[r2SCAN+D3(BJ)] potassium tin oxide (KSnO3) [P4mm, No. 99], Pb_Sn, 25% Pb-doped (remark: doubtful): density of states within about 0.4 eV of the Fermi level = 0.738 states/eV per atom
[SCAN] L12 PtAu3 (remark: doubtful): density of states within about 0.4 eV of the Fermi level = 0.435 states/eV per atom